GGA-PBEsol run on Si4GeC2Sn in P3m1 finished: crystallographic density Dx = 4.113 g/cm³, average nearest-neighbor distance ⟨dNN⟩ = 2.060 Å, a = 3.565 Å, unit cell dimension c = 12.02 Å, average nearest-neighbor distance around Ge (CN = 4) = 2.371 Å, average nearest-neighbor distance around C (CN = 4) = 2.092 Å
GGA-PBEsol run on LaSiGeTaO8 in I-4m2, #119 finished: crystallographic density Dx = 6.204 g/cm³, average nearest-neighbor distance ⟨dNN⟩ = 1.792 Å, a = 6.929 Å, unit cell dimension c = 6.116 Å, average nearest-neighbor distance around Si (CN = 4) = 1.665 Å, average nearest-neighbor distance around Ge (CN = 4) = 1.752 Å
r2SCAN meta-GGA run on TaAsO5 in C2/c finished: crystallographic density Dx = 5.852 g/cm³, average nearest-neighbor distance ⟨dNN⟩ = 1.754 Å, a = 7.715 Å, b lattice parameter = 7.547 Å, unit cell dimension c = 7.522 Å, cell angle beta (conventional cell) = 119.5 °
GGA-PBEsol run on ZnHgB4C2Si2 in Pm finished: crystallographic density Dx = 5.008 g/cm³, average nearest-neighbor distance ⟨dNN⟩ = 1.866 Å, a = 3.947 Å, b lattice parameter = 2.892 Å, unit cell dimension c = 11.31 Å, cell angle beta (conventional cell) = 90.54 °
r2SCAN meta-GGA run on Th3Co3SnPb2 in Amm2, #38 finished: crystallographic density Dx = 11.96 g/cm³, average nearest-neighbor distance ⟨dNN⟩ = 2.803 Å, a = 4.046 Å, b lattice parameter = 13.02 Å, unit cell dimension c = 7.412 Å, average nearest-neighbor distance around Sn (CN = 12) = 3.080 Å
GGA-PBEsol run on IrSe2 in Pa-3 finished: crystallographic density Dx = 10.72 g/cm³, average nearest-neighbor distance ⟨dNN⟩ = 2.483 Å, a = 6.008 Å, average nearest-neighbor distance around Ir (CN = 6) = 2.483 Å
r2SCAN meta-GGA run on La3TeS2 in I4/mmm, #139 finished: crystallographic density Dx = 5.885 g/cm³, average nearest-neighbor distance ⟨dNN⟩ = 2.951 Å, a = 4.339 Å, unit cell dimension c = 18.24 Å, average nearest-neighbor distance around Te (CN = 6) = 3.111 Å, average nearest-neighbor distance around S (CN = 6) = 3.036 Å
DFT-LDA run on Fe4SiGeO8 in F-43m, #216 finished: crystallographic density Dx = 5.520 g/cm³, average nearest-neighbor distance ⟨dNN⟩ = 1.811 Å, a = 8.163 Å, average nearest-neighbor distance around Si (CN = 4) = 1.640 Å, average nearest-neighbor distance around Ge (CN = 4) = 1.776 Å
GGA-PBEsol run on HfSnWGeO8 in Imm2, #44 finished: crystallographic density Dx = 8.003 g/cm³, average nearest-neighbor distance ⟨dNN⟩ = 1.977 Å, a = 6.624 Å, b lattice parameter = 6.687 Å, unit cell dimension c = 6.387 Å, average nearest-neighbor distance around Sn (CN = 6) = 2.089 Å
GGA-PBEsol run on Nb4AsP3 in C2, #5 finished: crystallographic density Dx = 7.028 g/cm³, average nearest-neighbor distance ⟨dNN⟩ = 2.525 Å, a = 4.737 Å, b lattice parameter = 11.36 Å, unit cell dimension c = 4.737 Å, cell angle beta (conventional cell) = 90.44 °
GGA-PBE run on A15 tungsten finished: crystallographic density Dx = 18.66 g/cm³, average nearest-neighbor distance ⟨dNN⟩ = 2.613 Å, a = 5.077 Å, average nearest-neighbor distance around W (CN = 12) = 2.902 Å; vs measured: density = 18.9 g/cm³ (β-W), a = 5 Å (β-W)
GGA-PBEsol run on La4Hf3TiO14 in R-3m, #166 finished: crystallographic density Dx = 7.584 g/cm³, average nearest-neighbor distance ⟨dNN⟩ = 2.107 Å, a = 7.498 Å, unit cell dimension c = 18.39 Å, average nearest-neighbor distance around Hf (CN = 6) = 2.076 Å, average nearest-neighbor distance around Ti (CN = 6) = 1.988 Å